DFT results

We ran r2SCAN on Sn1 Ta1 (P$\bar{3}$m1) and found that its formation energy is 0.0 eV/atom.
When ilmenite NaBiO$_3$ is calculated with HSE06, the calculated smallest valence-to-conduction band separation at the same k-point is 2.73 eV.
We ran r²SCAN+rVV10 on Ge3 Mo1 Se6 (P2/c) and found that its volume is 23 Å³/atom.
We ran r2SCAN on Co5AlSi2 (Immm) and found that its modulus of rigidity is 112 GPa and its E is 286 GPa.